Calculated properties

| crystal | system | method | remark | E(impurity at interface) − E(impurity in bulk Si) [eV] | dopant-induced potential step at the SiO₂/Si interface (positive when SiO₂ bands rise relative to Si) [eV] |
|---|---|---|---|---|---|
| Fe interstitial at the graded Si(110)/SiO₂ interface | sheet concentration of 0.8×10¹⁴ atoms/cm² | r2SCAN | an idealized interface; this method failed its lab check | 0.03 | 0.00 |